Calculated properties

[r²SCAN+rVV10] TiN/o-Hf₀.₅Zr₀.₅O₂/TiN stack in short circuit ((001)-oriented Pca2_1 film, Ti-terminated (111) electrodes), 8 cation planes thick, ordered alloy, rock-salt TiN strained to fit the film, abrupt single-domain model, polarization counted from cubic fluorite, with 1 O removed for each outermost cation at its top interface, polarized toward the top interface (remark: not checked against measurements; a band edge is near the Fermi level in r2SCAN+rVV10, so carriers may spill into the film; the reference film became distorted at an interface): Δ(E_CBM − EF) at the top interface relative to the stoichiometric termination = -0.36 eV
[r²SCAN+rVV10] ferroelectric o-phase (Pca21) Hf₀.₅Zr₀.₅O₂ (001) layer between two grounded Mo (110) contacts, 8 cation planes thick, ordered alloy, bcc Mo strained to fit the film, abrupt single-domain model, polarization counted from cubic fluorite, with 1/2 O removed and 1/2 F added for each outermost cation at its top interface, polarized toward the top interface (remark: not checked against measurements): Δ(E_CBM − EF) at the top interface relative to the stoichiometric termination = 0.12 eV